{"compound": "rhombohedral BeB12N2", "space_group": "R-3m, rhombohedral", "method": "diffusion Monte Carlo on cohesion (with LDA's fixed nodes)", "DMC cohesive energy [eV atom⁻¹]": 6.17}
{"compound": "orthorhombic Mn2SiO5", "space_group": "Pnnm, orthorhombic", "method": "r2SCAN+U", "net magnetization [μB/atom]": 0.0}
{"compound": "antiperovskite PtFe3N", "measured": "saturation moment per atom 1.58 μB (fcc)", "method": "DFT-r2SCAN", "maximum local magnetic moment [μ_B]": 2.66, "volume magnetization μ_0M [T]": 1.79, "unsigned degree of spin polarisation at E_F [%]": 71, "FM stabilisation energy against the most favourable competing order [meV per magnetic atom]": 94}
{"compound": "rhombohedral BaTiB2O6", "space_group": "R-3, rhombohedral", "method": "DFT-HSE06", "calculated direct gap E_g^dir [eV]": 4.21}
{"compound": "CaY2HfSe6", "space_group": "R-3m", "method": "DFT-r2SCAN", "atomic volume [Å^3/atom]": 28}
{"compound": "orthorhombic ScMnN2", "space_group": "Pmc21, orthorhombic", "method": "DFT-r2SCAN", "maximum local magnetic moment [μ_B]": 3.20, "volume magnetization μ_0M [T]": 0.00, "unsigned degree of spin polarisation at E_F [%]": 0.00, "FM stabilisation energy against the most favourable competing order [meV per magnetic atom]": -107}
{"compound": "tetragonal IrTa", "space_group": "P4/mmm, tetragonal", "method": "r2SCAN+rVV10", "heat of formation [eV atom⁻¹]": -0.6}
{"compound": "cubic Cs3OI", "space_group": "Pm-3m, cubic", "method": "DFT-HSE06", "calculated direct gap E_g^dir [eV]": 1.56}
{"compound": "hexagonal Nb2Te3", "space_group": "P63/mmc, hexagonal", "method": "r2SCAN+rVV10", "atomic volume [Å^3/atom]": 25}
{"compound": "Ti3Si", "space_group": "I-4", "system": "double counting: fixed, bands: pbesol, kelvin: 600", "method": "PBEsol+DMFT at 600 K with a fixed double counting, paramagnetic", "PM-state E_gap (DMFT) [eV]": 0.0, "ratio of the DMFT effective mass to the band mass": 1.22, "coefficient of the T-linear electronic heat capacity per formula unit in DMFT [mJ/(mol K²)]": 14.9, "largest screened local moment along one axis from paramagnetic DMFT [μ_B]": 0.19, "largest DMFT instantaneous local moment m_inst along the spin quantisation axis [μ_B]": 1.67}
{"compound": "triclinic C13Sb2H2Br6", "space_group": "P-1, triclinic", "system": "(0 0 1) slab", "method": "r2SCAN+rVV10", "specific surface energy [J m⁻²]": 0.1}
{"compound": "tetragonal ZrScCoO5", "space_group": "P4mm, tetragonal", "method": "r2SCAN+U", "net magnetization [μB/atom]": 0.0}
{"compound": "orthorhombic Ni9Ge", "space_group": "Cmmm, orthorhombic", "method": "DFT-r2SCAN", "remark": "the magnetic order is undecided", "net magnetization [μB/atom]": 0.5}
{"compound": "triclinic FeMn4VC2", "space_group": "P-1, triclinic", "method": "DFT-r2SCAN", "bulk modulus B [GPa]": 113}
{"compound": "orthorhombic ordered In0.5Ga0.5O", "space_group": "Amm2, orthorhombic", "method": "DFT-r2SCAN", "net magnetization [μB/atom]": 0.0}
{"compound": "hexagonal Ga3Th4La3", "space_group": "P63mc, hexagonal", "method": "DFT-r2SCAN", "volumetric mass density [g/cc]": 8.66, "ΔE vs. competing phases [meV atom⁻¹]": 98, "atomization energy per atom [eV atom⁻¹]": 4.72, "DOS(E_F) [per eV per atom]": 1.18}
{"compound": "CrZrSe3F", "space_group": "P21/m", "method": "r2SCAN+rVV10", "calculated ΔE (lowest direct gap − fundamental gap, free-standing 1L) [eV]": 0.11, "single-layer E_vac − E_VBM (E_vac − E_F for a metal) [eV]": 5.64, "ΔE_vac across an isolated layer [eV]": 0.00, "calculated band gap shift of the free-standing single layer relative to the bulk [eV]": 0.21, "2D magnetization M_2D of a freestanding layer [μB per nm²]": 13.8}
{"compound": "orthorhombic SnIn2O4", "space_group": "P212121, orthorhombic", "method": "r2SCAN+rVV10", "net magnetization [μB/atom]": 0.0}
{"compound": "triclinic ScSi2O6", "space_group": "P-1, triclinic", "method": "DFT-r2SCAN", "atomic volume [Å^3/atom]": 12}
{"compound": "Gd4O5", "space_group": "C2", "method": "DFT-r2SCAN", "atomic volume [Å^3/atom]": 17}
{"compound": "Mn2HfO6", "space_group": "P-31m", "method": "r2SCAN+U", "atomic volume [Å^3/atom]": 10}
{"compound": "monoclinic SbO5As", "space_group": "C2/c, monoclinic", "method": "diffusion Monte Carlo on cohesion (with LDA's fixed nodes)", "DMC cohesive energy [eV atom⁻¹]": 4.26}
{"compound": "tetragonal ordered Ga0.5Al0.5I2", "space_group": "I41/a, tetragonal", "method": "DFT-HSE06", "heat of formation [eV atom⁻¹]": -0.6}
{"compound": "orthorhombic MoMgO3", "space_group": "Pnma, orthorhombic", "system": "transition: Néel", "method": "HSE06 fit to orders, Monte Carlo", "Néel temperature T_N from a fit to HSE06 energies of magnetic orderings [K]": 194}